Simulation summary

r²SCAN run on orthorhombic AgNiSr2As4 (Amm2) finished: K_0 = 70 GPa
r²SCAN+rVV10 run on monoclinic C6H18I4N2Pb (P2_1/c) finished: K_0 = 15 GPa
r²SCAN run on monoclinic CoMgSc3 (P2_1/m) finished: K_0 = 54 GPa
r²SCAN+rVV10 run on Ta2VS6 (C2/m) finished: K_0 = 37 GPa
r²SCAN run on monoclinic GaY5S5 (C2/m) finished: K_0 = 68 GPa
r²SCAN run on orthorhombic AuPt2MgO6 (Cmmm) finished: K_0 = 195 GPa
r²SCAN run on La2FeCuC (P4/mmm) finished: K_0 = 79 GPa
r²SCAN+rVV10 run on monoclinic C10H22O4 (P2_1/c) finished: K_0 = 17 GPa
r²SCAN run on BaPt4B (P6/mmm) finished: K_0 = 162 GPa
r²SCAN run on triclinic Bi2O9S2 (P-1) finished: K_0 = 43 GPa
r²SCAN run on MgCrO4 (Cmcm) finished: K_0 = 72 GPa
r²SCAN run on SrMg4Cu (Pmma) finished: K_0 = 36 GPa